Q: What does r2SCAN+rVV10 give for an isolated slab with 8 metal-atom layers built from bulk ferroelectric Pca21 Hf$_{0.5}$Zr$_{0.5}$O$_{2}$ in the (011) orientation (P ∥ c, Hf/Zr layer-ordered, ε = -3% biaxial, 1 OH⁻ on the +P face and 1 H⁺ on the −P face per 35 Å²) (remark: not checked against measurements; it may have no barrier to the lower form; only metastable)?
A: The surface stress along the cell's 5.09 Å edge (positive if tensile) is 3.66 N/m, the surface stress perpendicular to the cell's 5.09 Å edge (positive if tensile) is 8.37 N/m and the magnitude of the shear surface stress along the cell's 5.09 Å edge is 0.49 N/m.